DFT results

[PBEsol] orthorhombic La3Cu [Imm2, no. 44], (100) surface plane, t_film = 9.0 Å: work function = 2.92 eV
[PBEsol] monoclinic GeSi3C3Sn [Pm, no. 6], Sn_Ge (q = 0), supercell size: 32 atoms: density of states within about 0.4 eV of the Fermi level = 0.161 states/eV per atom
[HSE06] rhombohedral Al8C3N4 [R-3m, no. 166], Sb_Al (next to 3 C), substituted fraction x = 1/24: substitution energy = 3.92 eV
[HSE12] trigonal EuAl2Ge2 [P-3m1, no. 164], (11-20) surface plane, t_film = 6.3 Å: work function = 3.91 eV